DFT results

According to HSE06, titanium incorporated on the tungsten sublattice in intermetallic Nb$_3$WMo$_4$ (P4/mmm) (1 in 4) has a DOS within ~0.4 eV of E$_F$ of 0.536 states/eV per atom.